4H-SiC slab with SiO₂-covered polar surfaces, C atom (bonded to 4 Si at 1.79 to 1.86 Å; 2.7 Å from the defect's centre; 1.6 Å into the 4H-SiC from the interface at the Si face (0001) of 4H-SiC) at interstitial H (charge 0; spin moment 1 μB; 0.6 Å into the amorphous SiO2 from the interface at the Si face (0001) of 4H-SiC) in a stack | r2SCAN ΔSCF on HSE06 geometries (remark: atoms' shifts narrowly missed their lab check; one small model of the interface; the mean of any spin-split line) | C 1s XPS chemical shift from the mean binding energy in the defect-free 4H-SiC interior -0.68 eV